substitutional Co on the Ru site of the Σ9(221)[1-10] symmetric tilt grain boundary in CsCl-type RuAl, 1.25 solute atoms per nm²; RPBE (remark: not checked against measurements; the functionals disagree on the sign); segregation energy from the same sort of site in bulk RuAl (negative if bound) at the most stable site: 0.15 eV